Simulation summary

We ran r²SCAN on Ti3Sn (Pm-3m) ([110]–[001] shear strain: +1.12%) (remark: doubtful) and found that its mean Fermi velocity is 1.894 10⁵ m/s.

We ran OFR2 on CsDyO2 (R-3m) and found that its mean Fermi velocity is 0.544 10⁵ m/s, its spin polarisation near the Fermi level is -100 % and its largest spin moment on one atom is 4.761 μB.

We ran HSE on TiNi2Pt (P4/mmm) and found that its mean Fermi velocity is 4.277 10⁵ m/s.

We ran SCAN on CoNiAl2 (Fm-3m) (remark: doubtful) and found that its mean Fermi velocity is 8.656 10⁵ m/s.

We ran GGA-PBEsol on ZnIr2Ge (Fm-3m) (remark: doubtful) and found that its mean Fermi velocity is 3.505 10⁵ m/s.

We ran r²SCAN on ScRhNiSn (I-4m2) (in the unit cell of ScRhPtSn) and found that its mean Fermi velocity is 2.269 10⁵ m/s and its largest spin moment on one atom is 0.002 μB.

We ran r²SCAN on Sc2OsPd (P4/mmm) (in the unit cell of Sc2OsNi) (remark: doubtful) and found that its mean Fermi velocity is 5.930 10⁵ m/s.

When CuInSb (I4mm) (on the lattice of AgInSb) is calculated with MS-B86bl (remark: doubtful), the mean Fermi velocity is 8.572 10⁵ m/s.